Computed values

We ran HSE06 on the (101) surface of Hf5SnSb2 (I4/mcm) (7.5 Å film) and found that its DOS within ~0.2 eV of E_F is 0.685 states/eV per atom.
We ran HSE06 on the (001) face of NbRuP (Pnma) (7.1 Å slab) and found that its DOS within ~0.2 eV of E_F is 0.437 states/eV per atom.
When the (110) surface of Ba2Rh (P42/mnm) (10.1 Å film) is calculated with PBEsol, the DOS within ~0.2 eV of E_F is 1.102 states/eV per atom.
When the (111) face of Ni6In2C (Fm-3m) (17.3 Å slab) is calculated with HSE06, the DOS within ~0.2 eV of E_F is 0.424 states/eV per atom.